Compound, Case, Theory, Remark, Result
amorphous Al₂O₃ with 7.2 F atoms/nm², "F atom (bonded to C; one of 2 alike) of intact adsorbed CHF3, surface concentration Γ = 0.90 nm⁻²", r2SCAN+rVV10, "one small patch, and a learned potential made the glass; the surface is metastable, as it has a lower form", F–C bond length 1.31 Å; perpendicular height above the outermost heavy atom of the adsorbate-free substrate 1.9 Å
amorphous SiO₂ with 4.1 OH groups/nm², "F atom (in a molecule with no bond to the surface; bonded to C; one of 3 alike) of intact adsorbed CF3COOH, surface concentration Γ = 0.69 nm⁻²", r2SCAN+rVV10, "one small patch, and a learned potential made the glass; the surface is metastable, as it has a lower form", F–C bond length 1.33 Å; perpendicular height above the outermost heavy atom of the adsorbate-free substrate -1.2 Å
hydroxylated (1̄11) surface of monoclinic HfO₂ with 2.3 terminal and 2.3 bridging OH groups per nm², "F atom (bonded to C, and to Hf of the surface) of intact adsorbed hexafluoroacetylacetone (enol), surface concentration Γ = 0.76 nm⁻²", r2SCAN+rVV10, "at best metastable, as a reacted form is lower; a bond of the surface opens", F–C bond length 1.40 Å; F(adsorbate)-Hf(surface) bond distance 2.49 Å; perpendicular height above the outermost heavy atom of the adsorbate-free substrate 0.6 Å